Simulation summary

## rock-salt magnesium monoxide, Sc–vacancy complex (Sc_Mg–V_O), charge 0, spin 1/2, about C2v symmetry, nucleus: Mg with 5 O at 2.10 to 2.12 Å, 4.08 Å from the atom with the most spin
r²SCAN on HSE06 geometries results
²⁵Mg quadrupolar coupling constant CQ: 0.77 MHz
atomic spin population (Voronoi partitioning): -0.027 electrons

## rutile germanium(IV) oxide, N replacing O, net spin moment: 0 μB for charge +3, 1 μB for charge +2
DD-r²SCAN results
remark: it has rearranged away from the named sites; one charge is never the lowest (negative U); the same atoms are lower as another defect
E(3+/2+) - E_VBM: 1.04 eV
E_CBM - E(3+/2+): 3.96 eV

## gallium monoarsenide (GaAs) [F-43m, No. 216], ordered alloy with silicon at a site fraction x = 1/8 on the gallium sublattice, neutral Ga7SiAs8 supercell, space group F-43m, (111)[11-2] shear, all other stress components relaxed
DFT-r2SCAN results
change in volume when sheared to 42% strain: -6.1 %
change in volume when sheared to 43.8% strain: -6.6 %
change in volume when sheared to 44.6% strain: -6.8 %

## C DB with three Si nearest neighbours near the interface of SiO2/4H-SiC, polar faces, 0.8 Å into the 4H-SiC from interface 2, the C face, (000-1), of 4H-SiC against SiO2, total charge 0, reaction: C-F → bare C + F in a nearby bond
HISS results
remark: one path at one site in one model; the products have a lower arrangement; a lower spin state wasn't relaxed; not checked against measurements
backward barrier: 0.26 eV

## wurtzite CaO with 1 Zn for Ca in 16 formula units, stress-free, space group Pm
r²SCAN+rVV10 results
remark: not checked against measurements; the wurtzite cell's phonons weren't tested
shortest unit-cell edge: 3.924 Å
intermediate lattice parameter: 3.930 Å
length of the longest cell axis: 4.753 Å
cell volume per formula unit: 31.72 Å³
maximum atomic displacement from ideal positions: 0.68 Å

## hafnium(IV) silicate (HfSiO4) [I4_1/amd, No. 141], B–Y complex (B_Si–Y_Hf), charge 0, Cs symmetry, local vibrational mode: the 2nd highest of 3
RPBE at r²SCAN's lattice results
remark: its lab check passed, but had no case like this; may lie within the host's longitudinal optical band
harmonic vibrational frequency: 1155 cm⁻¹

## HfC [Fm-3m], Si migration by the vacancy mechanism, on Hf's site, paired with a vacancy of Hf
optB86b-vdW on r²SCAN geometries results
remark: not checked against measurements
vacancy–solute binding energy, positive for attraction: 1.72 eV

## the reaction CH3OH* → CH2OH* + H* on Rh(111) precovered with 1.9 (MeCp) per nm², 1.57 nm² cell
harmonic transition-state theory on RPBE//rev-vdW-DF2 results
remark: any barrier to entering the layer is left out
decadic logarithm of the reactive sticking coefficient at 300 °C in the absence of blocking by the layer: -11.2